Calculated properties

## ZnSe, Cr migration by the interstitial mechanism, zinc-blende, charge +2, unpaired electrons: 4
RPA+ on HSE06's orbitals results
remark: this method missed its lab check
3D migration barrier: 0.75 eV

## AlN, Sn migration by the vacancy mechanism, wurtzite, on Al's site, paired with a vacancy of Al, charge -2
r²SCAN results
remark: this method missed its lab check
activation energy for migration in the (0 0 1) plane: 2.73 eV

## rhombohedral lanthanum aluminium oxide, interstitial B diffusion, +3 charge state
HSE06 results
(0 0 1) in-plane migration barrier: 1.52 eV

## diamond-cubic carbon, C-vacancy-assisted migration of C-site N, neutral, unpaired electrons: 1
r²SCAN results
3D migration barrier: 5.64 eV
peak energy of the highest guest-atom jump: 4.53 eV

## tetragonal strontium titanium trioxide, O-vacancy-assisted migration of O-site N, +1 charge state
r²SCAN results
remark: The test that the top is a first-order saddle didn't settle
3D migration barrier: 1.48 eV
peak energy of the highest guest-atom jump: 1.48 eV

## garnet Y3Al5O12, interstitial Co diffusion, +3 charge state, unpaired electrons: 4
HSE06 results
remark: this method missed its lab check
3D migration barrier: 0.98 eV

## zinc-blende gallium monophosphide, interstitial Br diffusion, -1 charge state
HSE06 results
remark: The lowest form's or the saddle's largest moves, in the smaller cell and then in HSE06, add up to over 0.8 Å, so HSE06's value is less sure
3D migration barrier: 1.02 eV

## 3C-carborundum, interstitial vanadium diffusion, +2 charge state, unpaired electrons: 3
RPA+ on r²SCAN's orbitals results
remark: If the spin changes on the way, to 1 unpaired electrons, the barrier in r2SCAN could be as low as 2.49 eV; If the spin changes on the way, to 1 unpaired electrons, the barrier in HSE06 could be as low as 2.58 eV; this method missed its lab check
3D migration barrier: 2.98 eV